First-principles data

Within PET-MAD-S 1.6 (machine-learned potential), ordered KCd₀.₅Zn₀.₅F₃ (space group Fm3̄m) is found to have a bulk elastic modulus of 74 GPa.

wurtzite ZnSe (space group P6₃mc) (+2% uniaxial strain parallel to [11̄00]) was studied in HSEsol, where its computed lowest direct bandgap equals 2.235 eV. In the lab, unstrained ZnSe (wurtzite, P63mc) shows a band gap of 2.8 eV (0 K, direct).

Within HSE, In3GaSb2As6 (space group P3m1) is found to have a computed E_g of 0.00 eV.

InAlSe₃ (space group Cc) was studied in GGA-PBEsol, where its bulk elastic modulus equals 27 GPa.

Within HSE06+BSE, BaPbZr₂O₆ (space group Imm2) is found to have a refractive index at 589 nm including excitonic effects of 2.405.

Within GGA-PBEsol, RhPtIrAl₃ (space group P4mm) is found to have a C33 of 253.4 GPa, a C44 of 106.8 GPa, a Hill-averaged Poisson ratio of 0.322, a longitudinal sound velocity v_l (polycrystalline) of 5.398 km/s, a transverse elastic wave velocity in the polycrystal of 2.767 km/s and a θ_D from elastic constants of 386.0 K.

Within r²SCAN, TiPd₂ (space group I4/mmm) (+1% uniaxial strain parallel to [100]) is found to have a cell volume per atom of 15.2 Å3/atom.

Within PET-OMAD-S (machine-learned potential), CuAgHgSiTe₄ (space group I4̄) is found to have a Hill shear modulus of 16.34 GPa, a Hill Young's modulus E_H of 44.16 GPa, an ω_max(Γ) of the simulation cell of 337.0 cm⁻¹, a mixing energy relative to Cu₂HgSiTe₄ and Ag₂HgSiTe₄ in the I4̄2m structure of -0.220 meV/atom, a Hill-averaged Poisson ratio of 0.351 and a longitudinal sound velocity v_l (polycrystalline) of 3.312 km/s.